| formula | space group | system | method | defect formation energy [eV] |
|---|---|---|---|---|
| LaSF | P4/nmm | neutral S vacancy, S-rich | DFT (r2SCAN) | 3.93 |
| anti-Ruddlesden-Popper Ca4Sb2O | I4/mmm | neutral Ca vacancy, site 4c at 0 0.5 0, Ca-rich | r2SCAN+rVV10 | 3.71 |
| silicon(IV) oxide | P6222 | Vac_{Si}[0], silicon-rich environment | DFT (r2SCAN) | 15.51 |
| huanzalaite (magnesium wolframate) | - | Vac_{O}[0], 4g (0.28, 0.39, 0.06), oxygen-rich growth | DFT (r2SCAN) | 5.58 |
| RbReO4 | I41/a | neutral Re vacancy, Re-rich | DFT (r2SCAN) | 10.13 |
| stannite CuInSe4Zn2 | - | Vac_{Zn}[0], zinc-rich environment | DFT (r2SCAN) | 2.26 |
| C49 titanium disilicide | Cmcm | Vac_{Si}[0], Wyckoff 4c, x = 0, y = 0.44, z = 0.25, silicon-rich | DFT (r2SCAN) | 0.77 |
| TlEuS2 | R-3m | neutral S vacancy, S-rich | r2SCAN+rVV10 | 1.09 |
| YPd2Ga | Pnma | neutral Pd vacancy, Pd-rich | DFT (r2SCAN) | 1.95 |
| As4Cd2GeSi | I-4 | Vac_{Cd}[0], Wyckoff 2c, x = 0, y = 0.5, z = 0.25, cadmium-rich | r2SCAN+rVV10 | 2.04 |
| zirconium(IV) silicate | I41/amd | Vac_{Zr}[0], zirconium-rich environment | DFT (r2SCAN) | 19.92 |
| N4NbTi3 | Pm-3m | Vac_{N}[0], 3d position, fractional coordinates 0.5, 0, 0, N-rich chemical potential | DFT (r2SCAN) | 2.53 |
| CoPPd | P4/nmm | Vac_{P}[0], phosphorus-rich environment | DFT (r2SCAN) | 3.03 |
| PRuSc | P-62m | Vac_{P}[0], 1a site (0, 0, 0), P-rich conditions | DFT (r2SCAN) | 3.08 |
| B4Cr3 | Immm | Vac_{B}[0], 4i, frac. coords. 0 0 0.43, μ_B at the B-rich limit | DFT (r2SCAN) | 1.59 |
| Ag2Cr2Se6Ti | P-31m | Vac_{Ti}[0], titanium-rich environment | DFT (r2SCAN) | 5.02 |
| cuprorivaite (calcium copper tetrasilicate) | - | Vac_{Ca}[0], calcium-rich environment | DFT (r2SCAN) | 9.71 |
| chalcopyrite silver indium disulfide | - | Vac_{Ag}[0], silver-rich environment | DFT (r2SCAN) | 1.10 |
| trigonal GST-124 | - | Vac_{Ge}[0], germanium-rich environment | r2SCAN+rVV10 | -0.09 |
| CuNb13O33 | C2/m | Vac_{Cu}[0], copper-rich environment | DFT (r2SCAN) | 0.23 |
| titanium triselenide | P21/m | Vac_{Se}[0], Wyckoff position 2e at (0.61, 0.25, 0.83), Se-rich limit | r2SCAN+rVV10 | 0.32 |
| NiS6Ti3 | R-3 | Vac_{Ni}[0], nickel-rich environment | DFT (r2SCAN) | 0.47 |
| Sr2FeCrAsO3 | P4/nmm | neutral Fe vacancy, Fe-rich | DFT (r2SCAN) | 0.60 |
| stronadelphite (strontium fluoroapatite) | - | Vac_{O}[0], 6h site at (0.54, 0.12, 0.25), O-rich conditions | DFT (r2SCAN) | 5.20 |